DFT results

Crystal & System & Method & Remark & Result \\
\hline
amorphous SiO2 film surface with an areal OH density of 4.1/nm² & reaction O-H* + RuCp2 → O-Ru(C5H5)* + CpH (RuCp2 = bis(cyclopentadienyl)ruthenium) at a full inhibitor layer of bis(dimethylamino)dimethylsilane (bound by SiMe2(NMe2)2 + H* → SiC4H12N* + C2H7N; 2.1 per nm²), 1.45 nm² surface unit cell, gas-phase pressure of 10 Pa & transition-state theory on optB88-vdW//r2SCAN+rVV10 & not checked against measurements; an unconfirmed saddle; one patch of a glass that a learned potential made; the separated products may be too high; the slab has a lower form; with estimated vibrations & log10 of the net rate per site in s⁻¹ at 150 °C, for this reaction in the absence of competing ones -18.6; log10 of the net rate per site in s⁻¹ at 250 °C, for this reaction in the absence of competing ones -14.4; log10 of the net rate per site in s⁻¹ at 350 °C, for this reaction in the absence of competing ones -11.9 \\
the gas-phase dissociative electron attachment e⁻ + CFCl3 → CFCl2 + Cl⁻ & - & r2SCAN-D4//ωB97X-D3(BJ) & not checked against measurements & thermodynamic threshold (T = 0 K) -0.54 eV \\
reduced-density amorphous InGaZnO4 (ρ = 4.75 g cm⁻³) & O atom (bonded to 1 In and 2 Ga at 1.86 to 2.13 Å), defect-free, melt-quenched sample 3 & r2SCAN with semicore states & such values missed their lab check; a learned potential made the glass & C_Q(¹⁷O) 5.94 MHz \\
isolated neutral As–I atom pair & unrestricted formalism, lowest electronic state obtained & scalar-relativistic r2SCAN & - & ⟨S²⟩ value at R = 2.2 Å 2.01; ⟨S²⟩ value at R = 2.4 Å 2.01 \\